optB88-vdW predicts that Pb substituting for Mo in beta-MoGe2 [I4/mmm] (under +1% of biaxial strain in the (001) plane, 1 in 9) has a near-Fermi-level density of states (DOS, window half-width ≈ 0.4 eV) of 0.327 states/eV per atom.

DFT-PBE predicts that neutral carbon in an interstitial position (C_i) in pyrite-type silicon diarsenide (periodic cell with 24 atoms) has a near-Fermi-level density of states (DOS, window half-width ≈ 0.4 eV) of 0.240 states/eV per atom.